With WC, we obtain for tetragonal hafnium niobium carbide Hf3Nb2C5 [I4/mmm] (remark: doubtful: it includes the strain energy of another functional's geometry) a heat of formation of -0.86 eV/atom.
Calculations on monoclinic FeNiGeSi [P21] with DFT (PBE) yield a heat of formation of -0.32 eV/atom.
Calculations on trigonal TiSnS3Se [P3m1] with PET-OMat-S+D3(BJ) (machine-learned potential) yield a heat of formation of -0.88 eV/atom.
Calculations on La3Ni2Sn7 [Cmmm] with DFT (PBE) yield a heat of formation of -0.63 eV/atom.
With r2SCAN meta-GGA, we obtain for monoclinic nickel iridium chloride NiIrCl6 [C2] (remark: doubtful: it includes the strain energy of another functional's geometry) a heat of formation of -0.78 eV/atom.
With WC, we obtain for tetragonal lanthanum niobate [P-4m2] a heat of formation of -2.88 eV/atom.
Calculations on trigonal indium gallium aluminum antimonide InGaAlSb3 [P3m1] with PBEsol+D3(BJ) (remark: doubtful: it includes the strain energy of another functional's geometry) yield a heat of formation of -0.01 eV/atom.
With DFT (PBE), we obtain for CrFe3Si4 [R3] (remark: doubtful: it includes the strain energy of another functional's geometry) a heat of formation of -0.43 eV/atom.
Calculations on monoclinic ordered ZnGa0.5Al1.5O4 [Cm] with DFT (PBE) yield a heat of formation of -2.30 eV/atom.
With DFT (PBEsol), we obtain for trigonal hafnium zirconium ruthenium nitride HfZrRuN3 [P-3m1] (remark: doubtful: it includes the strain energy of another functional's geometry) a heat of formation of -1.25 eV/atom.
With SCAN, we obtain for hexagonal LaRu3SiSb [P-6m2] (remark: doubtful: it includes the strain energy of another functional's geometry) a heat of formation of -0.48 eV/atom.
Calculations on Al2SiO5 [Cmcm] with MACE-MPA-0 (machine-learned potential) yield a heat of formation of -3.00 eV/atom. As measured, Al2SiO5 (sillimanite, Pnma) has a formation enthalpy of -2586.4 kJ/mol (298 K).
With PET-OMAD-S (machine-learned potential), we obtain for ZrNb2Mo3N6 [P3m1] a heat of formation of -0.93 eV/atom.
Calculations on cubic lithium tetrafluoroborate [P-43m] with DFT (PBEsol) yield a heat of formation of -2.92 eV/atom. Experimentally, LiBF4 (orthorhombic) has a formation enthalpy of -1876 kJ/mol (298.15 K).
Calculations on WSbO5 [Pnma] with DFT (PBEsol) yield a heat of formation of -1.63 eV/atom.
With LAK, we obtain for orthorhombic ordered Sr0.5Ca0.5ZrO3 [Imm2] (remark: doubtful: it includes the strain energy of another functional's geometry) a heat of formation of -3.61 eV/atom.
With DFT (PBEsol), we obtain for tetragonal nickel disilicide [I4/mcm] a heat of formation of -0.34 eV/atom. Experimentally, NiSi2 (Fm-3m) has a formation enthalpy of -87 kJ/mol.
Calculations on orthorhombic vanadium gallium oxide V2Ga4O9 [Pbam] with PBE+U yield a heat of formation of -2.12 eV/atom.
Calculations on InSb5Al2N8 [I-4m2] with PET-OMat-S (machine-learned potential) yield a heat of formation of 0.35 eV/atom.
Calculations on monoclinic tungsten cobalt nickel silicide WCoNi2Si8 [P2/m] with DFT (PBE) yield a heat of formation of -0.19 eV/atom.
With DFT-LDA, we obtain for monoclinic vanadium tin niobium telluride VSn2NbTe8 [P2/m] (remark: doubtful: it includes the strain energy of another functional's geometry) a heat of formation of -0.15 eV/atom.
Calculations on tetragonal ordered Ba0.5Ca0.5SnO3 [P4/mmm] with revPBE+D3 (remark: doubtful: it includes the strain energy of another functional's geometry) yield a heat of formation of -2.06 eV/atom.
With DFT (PBE), we obtain for orthorhombic barium lead zirconium oxide BaPbZr2O6 [Amm2] a heat of formation of -2.89 eV/atom.
Calculations on tetragonal PtPbSeTe [P4/mmm] with DFT (PBEsol) yield a heat of formation of -0.07 eV/atom.